DFT results

r²SCAN+rVV10 run on NiPtTe2 (R3m, No. 160) finished: interband ε2 at 3 eV = 9.4, interband ε2 at 5 eV = 6.5
DFT-r2SCAN run on Sr3Ni4Ga4 (I-43m) finished: average volume per atom = 19.4 Å^3/atom
r²SCAN+rVV10 run on Tl2CaPbBr6 (P2_1/c, No. 14) finished: E_f = -1.38 eV atom⁻¹
DFT-r2SCAN run on Mg2MnPt9 (P4/mmm, No. 123) (remark: metallic, and in good metals electrons carry most of the heat) finished: K/μ = 2.43, longitudinal acoustic velocity = 4.39 km s⁻¹, speed of sound (transverse waves) = 2.26 km s⁻¹, average elastic wave velocity vm = 2.53 km s⁻¹, Debye temperature = 305 K, κph,min = 0.81 W/(m K)
DFT-r2SCAN run on Sc3P2Te (P-3m1, No. 164) finished: stiffness coefficient c11 = 171 GPa, stiffness coefficient c12 = 44.9 GPa, stiffness coefficient c13 = 54.7 GPa, stiffness coefficient c33 = 157 GPa, stiffness coefficient c44 = 71.0 GPa, stiffness coefficient c14 = 15.0 GPa
DFT-r2SCAN run on CrRh3Ga2 (P-3m1, No. 164) finished: per-atom electron population of the occupied Ga(4p) states = 2.1, centre of gravity of the occupied Ga 4p states with respect to the Fermi energy = -4.23 eV
r²SCAN+rVV10 run on CsKI2 (R-3m, No. 166) finished: calculated lowest direct bandgap = 4.43 eV, bandgap calculated with spin–orbit coupling (SOC) = 4.12 eV
DFT-r2SCAN run on LaPd5As2 (Immm, No. 71) finished: average La Bader charge = 1.68 e, average Pd Bader charge = -0.26 e, average As Bader charge = -0.18 e
r²SCAN+U run on SrMgVF6 (P-31c, No. 163) finished: electric field gradient (EFG) Vzz at fluorine nuclei = -3.75 ×10²¹ V/m², EFG asymmetry parameter η at the F site = 0.63
DFT-r2SCAN run on ScGa2 (P6/mmm, No. 191) finished: ratio of absorption cross-section to particle volume for a small sphere suspended in water at wavelengths of 400 to 700 nm = 12 μm²/μm³, ratio of absorption cross-section to particle volume for a small sphere suspended in water at wavelengths of 700 to 1350 nm = 4.5 μm²/μm³
DFT-r2SCAN run on MgSeO4 (I-4) finished: dNN(Se–O) = 1.64 Å, dNN(Mg–O) = 1.94 Å
DFT-r2SCAN run on Sc2NiSi3 (Fmmm, No. 69) finished: plasma energy = 3.45 eV, root mean square (RMS) electron velocity on the Fermi surface = 4.06 ×10⁵ m/s, product of resistivity and mean free path = 17.4 ×10⁻¹⁶ Ω m², smallest principal plasma frequency = 3.26 eV, largest principal plasma frequency = 3.74 eV, product of resistivity and electron mean free path along the most favourable axis = 14.8 ×10⁻¹⁶ Ω m²
r²SCAN + SOC run on NaTl2PS4 (I-42m, No. 121) finished: spin splitting of the valence band = 0.00 meV, spin-splitting energy ΔE (CB) = 47 meV, conduction band spin splitting parameter αc = 0.40 eV Å
DFT-r2SCAN run on Zr2Cr4Ni3C3 (C2/c, No. 15) finished: magnetic moment = 0.00 μ_B/atom
r²SCAN+rVV10 run on K2PaNpTe4 (P2/m, No. 10) finished: absolute local spin moment on Pa including SOC = 1.34 μ_B, absolute local spin moment on Np including SOC = 3.78 μ_B, net spin magnetisation including spin-orbit coupling = 5.80 μB per formula unit
DFT-r2SCAN run on Ca5Au2Sn (I4/mcm, No. 140) finished: shear modulus μ = 19.2 GPa, Young's modulus = 49.5 GPa, Poisson's coefficient ν = 0.29, crystal density = 5.08 g/cm^3, bulk modulus (K) = 38.4 GPa, AU = 0.75